First-principles data

monoclinic CSi3 (space group P2/m)
functional: GGA-PBEsol
average DOS within approximately ±0.2 eV of the Fermi level: 0.188 states/eV per atom

rhombohedral Ti2SiO (space group R3m)
functional: r²SCAN+D3(BJ)
average DOS within approximately ±0.2 eV of the Fermi level: 0.621 states/eV per atom
average electron speed at the Fermi level: 2.565 10⁵ m/s

tetragonal ScLaCa2 (space group P4mm), keeping the Ca2LaY lattice
functional: r²SCAN+D3(BJ)
average DOS within approximately ±0.2 eV of the Fermi level: 1.268 states/eV per atom
average electron speed at the Fermi level: 1.384 10⁵ m/s

orthorhombic AlAuCaSr (space group Amm2)
functional: HSE12
average DOS within approximately ±0.2 eV of the Fermi level: 0.642 states/eV per atom
average electron speed at the Fermi level: 5.364 10⁵ m/s

L11 PdPt (space group R-3m)
functional: HSE06
average DOS within approximately ±0.2 eV of the Fermi level: 1.179 states/eV per atom
average electron speed at the Fermi level: 4.721 10⁵ m/s

orthorhombic Zr2ScAg (space group Pmm2), keeping the MgScZr2 lattice
functional: HSE06
average DOS within approximately ±0.2 eV of the Fermi level: 0.978 states/eV per atom
average electron speed at the Fermi level: 2.654 10⁵ m/s

rhombohedral AlIn3Sb2As2 (space group R3m), +1.2% equibiaxial strain in (0001)
functional: r²SCAN
average DOS within approximately ±0.2 eV of the Fermi level: 0.028 states/eV per atom
energy relative to the unstrained structure: 2.844 meV per atom
avg. in-plane stress (+ = tension): 1.231 GPa

orthorhombic Rh2Ti (space group Cmmm), +1% equibiaxial strain in (001)
functional: HSE06
average DOS within approximately ±0.2 eV of the Fermi level: 0.467 states/eV per atom
energy relative to the unstrained structure: 2.933 meV per atom
avg. in-plane stress (+ = tension): 3.369 GPa